Compound  Space group  Case  measured  Theory  Remark  Highest-frequency Γ mode without LO–TO splitting [cm⁻¹]
Ga5P4Sb  I-4  -  -  PET-OMat-S (machine-learned potential)  without LO-TO splitting  361
rhombohedral BiFeO3  R3c  -1% biaxial strain in the (10-10) plane  unstrained BiFeO3 (rhombohedral R3c): highest zone-centre phonon 525 cm⁻¹ (bulk sample, E mode, Raman spectroscopy)  DFT-r2SCAN  without LO-TO splitting  635
SrRhGeSi2  I4mm  -  -  DFT-HSE06  without LO-TO splitting  343
Tl3NbS4  I-43m  -  -  DFT-r2SCAN  without LO-TO splitting  418